- TaMn2S6 (space group C2/m), spins ferromagnetic: vdW-DF-cx net magnetic moment μ 0.58 Bohr magnetons per atom
- SrMn2Te3 (space group P-3m1): GGA-PBEsol (remark: not the ground state) net magnetic moment μ 1.60 Bohr magnetons per atom
- cobalt metal (Co) (space group Fm-3m), -2% uniaxial strain along [001]: MGGAC net magnetic moment μ 1.81 Bohr magnetons per atom [expt.: unstrained Co (fcc, Fm-3m): saturation moment per atom 1.8 μB]
- MnVSe3 (space group P2_1/m), +1.5% biaxial strain in the (001) plane: r²SCAN net magnetic moment μ 0.00 Bohr magnetons per atom
- Sr2Ni4Si3 (space group I-4m2), on the lattice of Sr2Pt4Si3: GGA-PBEsol net magnetic moment μ 0.08 Bohr magnetons per atom
- Pt2PdCo3 (space group P3m1): HSE net magnetic moment μ 1.24 Bohr magnetons per atom
- UPd2Si2 (space group I4/mmm), +3.6% biaxial strain in the (001) plane: LDA+SOC net magnetic moment μ 0.00 Bohr magnetons per atom
- Hf2CrMn (space group Fm-3m), -1% uniaxial strain along [111]: r2SCAN+SOC net magnetic moment μ 0.69 Bohr magnetons per atom